Task: estimate the r²SCAN+rVV10 result for Cu(001)/SiO2(110) (rutile type) (remark: this method failed a lab check: a work of adhesion's change between two substrates).
Answer: interfacial cleavage energy 1.07 J m-2, work of adhesion (limited to the metal's work of cohesion) 1.07 J m-2 and equilibrium contact angle 118 degrees
When Cu on SiO2 is measured, the work of adhesion is 0.5 J/m² (1423 K, liquid metal, contact angle).